Computed values

Within LDA, B1 Ni4 P7 (R3, rhombohedral) is found to have a mean atomic volume of 12 Å³/atom.
Ge3 Rh5 (R-3m, rhombohedral) was studied in r²SCAN, where its mean atomic volume equals 15 Å³/atom.
Li1 Si6 W3 (P4/nmm, tetragonal) was studied in r2SCAN+rVV10, where its mean atomic volume equals 14 Å³/atom.
Within r2SCAN+rVV10, Ba2 Cu1 P1 (P63/mmc, hexagonal) is found to have a mean atomic volume of 37 Å³/atom.
Cd2 S8 Sn3 (R-3m, rhombohedral) was studied in HSE06+D3, where its mean atomic volume equals 22 Å³/atom.
Li4Ca4Sb3As (Pm) was studied in r2SCAN+rVV10, where its mean atomic volume equals 23 Å³/atom.
Al1 Be2 Ir1 (Fm-3m, cubic) was studied in r2SCAN+rVV10, where its mean atomic volume equals 11 Å³/atom.
Within r²SCAN, Cu1 Li1 N4 P2 (Pc, monoclinic) is found to have a mean atomic volume of 9 Å³/atom.
O12 Te2 Ti3 (P312, trigonal) was studied in r²SCAN, where its mean atomic volume equals 11 Å³/atom.
Within r²SCAN, Sr2Ni2GeP (Cmc21) is found to have a mean atomic volume of 22 Å³/atom.
Within r2SCAN+rVV10, PbTi2O6 (Pbcn) is found to have a mean atomic volume of 11 Å³/atom.
Within r²SCAN, Al1 Be2 H1 Os2 Si1 (P1, triclinic) is found to have a mean atomic volume of 10 Å³/atom.